formula & symmetry & system & functional & remark & result \\
\hline
B6N2P2SbAs & P1 & - & DFT (r2SCAN) & - & volumetric mass density 4.079 g/cc; average nearest-neighbor distance 1.657 angstrom; lattice constant a 5.327 angstrom; unit-cell parameter b 5.503 angstrom; c lattice constant 5.590 angstrom; d$_{avg}$ (B site to first-shell neighbours) 1.604 angstrom \\
Pb$_{3}$GeSi$_{6}$ & No. 160 & - & PET-OMat-S (machine-learned potential) & - & softest optical mode frequency at q = 0 (negative if unstable) 26.61 cm⁻¹ \\
ScIn$_{2}$GaN$_{4}$ & No. 12 & - & DFT (r2SCAN) & - & smallest first-neighbour distance of gallium 2.175 angstrom; longest Ga bond length in the first coordination shell 2.223 angstrom \\
Mg3Zn3S5Se & P3m1 & - & DFT (r2SCAN) & - & effective mass of electrons 0.21 m₀ \\
Ta$_{2}$VC$_{3}$ & No. 123 & - & DFT (LDA) & doubtful: it includes the strain energy of another functional's geometry & ΔH$_{f}$ -0.6 eV/atom \\
Ga$_{2}$Al$_{4}$P$_{3}$Sb$_{3}$ & No. 115 & - & DFT-PBEsol & - & harmonic average of the effective mass of holes over crystal directions 0.186 m₀; Voigt–Reuss–Hill shear modulus 36.83 GPa; polycrystalline Young's modulus (Hill) 93.30 GPa; C$_{11}$ 124.2 GPa; C$_{12}$ 26.74 GPa \\
Ba$_{2}$SnPbO$_{6}$ & No. 12 & uniaxial strain ε = +2% along [100] & hybrid DFT (HSE06) & - & computed direct gap E$_{g}$,dir 1.277 eV; elastic strain energy 3.601 meV per atom; stress along the uniaxial loading direction (positive for tension) 3.873 GPa \\
low cristobalite (silicon dioxide) & - & +1% (001) biaxial strain & DFT (r2SCAN) & - & elastic strain energy 0.067 meV per atom; mean in-plane normal stress in the tension-positive convention 0.556 GPa \\